formula; system; functional; remark; total energy difference with respect to the wurtzite phase [meV per formula unit]
rock salt ZnO with Ca on 8.33% of the cation sites; stress-free, one quasi-random Zn44Ca4O48 cell; r2SCAN+rVV10; this method missed its lab check; 110.5